A sheet of Ga₂TeSe (P6₃mc) (1-layer-thick film) was studied in r2SCAN+D3(BJ), where its electron effective mass equals 0.17 m_e.
Sn₃SiS₈ (C2) was studied in PBEsol, where its electron effective mass equals 0.35 m_e.